compound, case, theory, remark, segregation energy from a substitutional site in bulk NiSi (negative if bound) (most stable site) [eV]
P_Si at the (110) twin boundary of MnP-type NiSi, solute concentration at the boundary of 1 atom/0.68 nm², r2SCAN, not checked against measurements, -0.10